[HSE06 hybrid DFT] C dangling bond back-bonded to three Si atoms near the Al2O3/4H-SiC(0001) interface, in the 4H-SiC, 1.0 Å away from interface 2 with Al2O3, C face (000-1) (remark: one site in one model; this method missed its lab check): A_iso(C-13) at the site of maximum spin density, q = 0 = 88.6 MHz
[HSE06 hybrid DFT] a C dangling bond (backed by three Si) near the interface of SiO2 on 4H-SiC(1-100), 1.4 Å into the 4H-SiC from interface 2 (remark: one site in one model; this method missed its lab check): A_iso(C-13) at the site of maximum spin density, q = 0 = 95.4 MHz
[HSE06 hybrid DFT] C replacing O, plus added F, near the interface of an amorphous Al2O3 layer on amorphous InGaZnO4, 1.2 Å into the a-InGaZnO4 from interface 1 (remark: one site in one model; this method missed its lab check): A_iso(C-13) at the site of maximum spin density, q = +2 = 93.0 MHz